1. PdPt2NiSi2 (P3m1): WC electronic DOS in a window of about ±0.4 eV centered on the Fermi energy 0.310 states/eV per atom
2. Ge₃SSeTe (#44): DFT (r2SCAN) ΔE_f -0.09 eV atom⁻¹
3. AgHgAlGaO₄ (#156), (1+1) SL: hybrid DFT (HSE06) electronic DOS in a window of about ±0.4 eV centered on the Fermi energy 0.239 states/eV per atom
4. Co2TeSeS2 (Pm), 1 + 1 superlattice: DFT (PBEsol) electronic DOS in a window of about ±0.4 eV centered on the Fermi energy 0.730 states/eV per atom